rhombohedral B2 Ge1 Hf1 O6 [R-3] | DFT-r2SCAN | elastic constant C15 -2.3 GPa
monoclinic Al2 In5 Sc4 [P2/m] | DFT-r2SCAN | elastic constant C11 138 GPa | elastic constant C12 44.4 GPa | elastic constant C13 44.4 GPa | elastic constant C22 112 GPa | elastic constant C23 53.8 GPa | elastic constant C33 136 GPa